Calculated properties

Formula & Space group & Method & Result \\
\hline
Bi4V2O11 & P1 & DFT-r2SCAN & 6s-projected electron count per Bi site in the occupied bands 1.8; bismuth 6s band centre (filled states only, valence band top at zero) -8.08 eV; 6p-projected electron count per Bi site in the occupied bands 1.3; bismuth 6p band centre (filled states only, valence band top at zero) -3.60 eV; 3d-projected electron count per V site in the occupied bands 2.9; vanadium 3d band centre (filled states only, valence band top at zero) -3.68 eV \\
La3Cu3Au2 & #63 & DFT-r2SCAN & 5d-projected electron count per La site in the occupied bands 2.3; mean energy of the filled lanthanum 5d states measured from the Fermi level -2.22 eV; 4f-projected electron count per La site in the occupied bands 0.2; mean energy of the filled lanthanum 4f states measured from the Fermi level -2.10 eV; 3d-projected electron count per Cu site in the occupied bands 9.7; mean energy of the filled copper 3d states measured from the Fermi level -2.93 eV \\
La4SbAs3 & #47 & r2SCAN+rVV10 & 5d-projected electron count per La site in the occupied bands 1.9; 4f-projected electron count per La site in the occupied bands 0.2; mean energy of the filled lanthanum 4f states measured from the Fermi level -1.17 eV; 5s-projected electron count per Sb site in the occupied bands 1.5; mean energy of the filled antimony 5s states measured from the Fermi level -8.35 eV; 5p-projected electron count per Sb site in the occupied bands 3.8 \\
YNb2Co2 & #139 & DFT-r2SCAN & 4d-projected electron count per Y site in the occupied bands 2.0; mean energy of the filled yttrium 4d states measured from the Fermi level -2.20 eV; 4d-projected electron count per Nb site in the occupied bands 4.3; mean energy of the filled niobium 4d states measured from the Fermi level -2.58 eV; 3d-projected electron count per Co site in the occupied bands 7.8; mean energy of the filled cobalt 3d states measured from the Fermi level -2.38 eV \\
La2Rh2Ga & #15 & DFT-r2SCAN & 4s-projected electron count per Ga site in the occupied bands 1.2; mean energy of the filled gallium 4s states measured from the Fermi level -6.70 eV; 4p-projected electron count per Ga site in the occupied bands 2.0; mean energy of the filled gallium 4p states measured from the Fermi level -2.39 eV \\
Y2RhPd & Pmc21 & DFT-r2SCAN & 4d-projected electron count per Y site in the occupied bands 1.9; mean energy of the filled yttrium 4d states measured from the Fermi level -2.30 eV; 4d-projected electron count per Rh site in the occupied bands 8.5; mean energy of the filled rhodium 4d states measured from the Fermi level -2.18 eV; 4d-projected electron count per Pd site in the occupied bands 9.3; mean energy of the filled palladium 4d states measured from the Fermi level -3.49 eV \\
Ti2Ni2Cu2InAl & #115 & DFT-r2SCAN & 5s-projected electron count per In site in the occupied bands 1.2; mean energy of the filled indium 5s states measured from the Fermi level -6.84 eV; 5p-projected electron count per In site in the occupied bands 2.9; mean energy of the filled indium 5p states measured from the Fermi level -3.30 eV; 3p-projected electron count per Al site in the occupied bands 2.8; mean energy of the filled aluminum 3p states measured from the Fermi level -3.39 eV \\
K2CaCu2Br6 & #12 & r2SCAN+rVV10 & 3p-projected electron count per K site in the occupied bands 6.0; potassium 3p band centre (filled states only, valence band top at zero) -13.68 eV; 3d-projected electron count per Cu site in the occupied bands 9.8; copper 3d band centre (filled states only, valence band top at zero) -0.94 eV; 4p-projected electron count per Br site in the occupied bands 5.7; bromine 4p band centre (filled states only, valence band top at zero) -3.14 eV \\
La2Y2Rh3 & #199 & DFT-r2SCAN & 5d-projected electron count per La site in the occupied bands 2.2; mean energy of the filled lanthanum 5d states measured from the Fermi level -2.30 eV; 4f-projected electron count per La site in the occupied bands 0.2; mean energy of the filled lanthanum 4f states measured from the Fermi level -2.01 eV; 4d-projected electron count per Y site in the occupied bands 1.8; mean energy of the filled yttrium 4d states measured from the Fermi level -2.19 eV \\
Dy2Mo2O7 & #88 & r2SCAN+U & 5d-projected electron count per Dy site in the occupied bands 1.1; dysprosium 5d band centre (filled states only, valence band top at zero) -4.55 eV; 4d-projected electron count per Mo site in the occupied bands 3.7; molybdenum 4d band centre (filled states only, valence band top at zero) -3.98 eV; 2p-projected electron count per O site in the occupied bands 4.9; oxygen 2p band centre (filled states only, valence band top at zero) -4.04 eV \\
Na2FeGeF6 & #1 & r2SCAN+U & 3d-projected electron count per Fe site in the occupied bands 6.1; iron 3d band centre (filled states only, valence band top at zero) -3.29 eV; 4s-projected electron count per Ge site in the occupied bands 1.8; germanium 4s band centre (filled states only, valence band top at zero) -5.50 eV; 4p-projected electron count per Ge site in the occupied bands 0.8; germanium 4p band centre (filled states only, valence band top at zero) -5.89 eV \\
Ni4ZnB & #71 & DFT-r2SCAN & 3d-projected electron count per Ni site in the occupied bands 8.9; mean energy of the filled nickel 3d states measured from the Fermi level -1.98 eV; 3d-projected electron count per Zn site in the occupied bands 10; mean energy of the filled zinc 3d states measured from the Fermi level -7.20 eV; 2p-projected electron count per B site in the occupied bands 2.8; mean energy of the filled boron 2p states measured from the Fermi level -5.61 eV \\